First-principles data

AuHg2GaS4 in I-42m by LDA (remark: without LO-TO splitting) → maximum zone-center phonon frequency (no LO-TO splitting) 338 1/cm
Ag7Cu in Fm-3m by PBEsol (remark: without LO-TO splitting) → maximum zone-center phonon frequency (no LO-TO splitting) 197 1/cm
In3HgIr4 in P4/mmm by MACE-MPA-0 (machine-learned potential) (remark: doubtful: it relaxed to a cell whose proportions differ from the given one's by over 8%; without LO-TO splitting) → maximum zone-center phonon frequency (no LO-TO splitting) 185 1/cm
Ni5In3 in Cmmm by SevenNet-l3i5 (machine-learned potential) (remark: without LO-TO splitting) → maximum zone-center phonon frequency (no LO-TO splitting) 222 1/cm
C4H12F4O2Se2Sn2 in P-1, P = 2 GPa by rVV10 (remark: without LO-TO splitting) → maximum zone-center phonon frequency (no LO-TO splitting) 3106 1/cm
Ga4B2As5Sb in P3m1 by PBEsol (remark: without LO-TO splitting) → maximum zone-center phonon frequency (no LO-TO splitting) 644 1/cm
ZnCu7 in Fm-3m by PBEsol (remark: without LO-TO splitting) → maximum zone-center phonon frequency (no LO-TO splitting) 256 1/cm
Ga3PAs2 in I-4m2 by PBEsol (remark: without LO-TO splitting) → maximum zone-center phonon frequency (no LO-TO splitting) 348 1/cm